First-principles data

tetragonal AlAg<sub>6</sub>(001) surface (space group I4/mmm, No. 139), 13.5 Å film by PBEsol → surface energy 1.09 J/m2